Simulation summary

## wurtzite GaN, Ga-site Gd, charge state q = 0
DFT-HSE06 results
remark: from a small supercell, whose images affect the defect strongly
Gd–N distance to the 3 nearest N neighbors: 2.17 Å
Gd–N stretching force constant for the 3 nearest N neighbors: 11.9 eV/Å²
4th shortest Gd–N interatomic distance: 2.21 Å
Gd–N stretching force constant for the 4th nearest N atom: 10.1 eV/Å²